DFT results

A neutral missing rhodium atom (v(Rh)) in Rh3Ru4 [P63/m, no. 176] (28-atom supercell, Ru-rich conditions) was studied in HSE06 (remark: doubtful: it includes the strain energy of another functional's geometry), where its E_form equals 2.37 eV.

Within TM, InAsS4 [I-4] is found to have a computed max. energy gap near EF of 2.124 eV and a computed energy gap between occupied and unoccupied states of 2.124 eV.

Fe4Pd5 [I4/mmm] was studied in HSE12, where its computed band gap equals 0.00 eV.

Within r²SCAN, the (101) surface of Sr4SnP [P4/mmm] (17.4 Å film) is found to have a density of states N(E) averaged over approximately EF ± 0.2 eV of 0.466 states/eV per atom.